{"compound": "orthorhombic CrNb2CN2", "space_group": "No. 71", "method": "DFT (PBE)", "density of states within about 0.2 eV of the Fermi level [states/eV per atom]": 0.505, "spin polarisation near the Fermi level [%]": 18.03, "largest spin moment on one atom [μB]": 2.249}
{"compound": "SnSi2", "space_group": "Fddd", "method": "PET-OMat-S (machine-learned potential)", "volume [Å³ per atom]": 25.1}
{"compound": "SnSiGe2", "space_group": "R3m", "method": "DFT (PBE)", "density of states within about 0.4 eV of the Fermi level [states/eV per atom]": 0.080}
{"compound": "trigonal InGaAlAs3", "space_group": "No. 156", "method": "DFT (PBE)", "formation energy [eV per atom]": -0.33}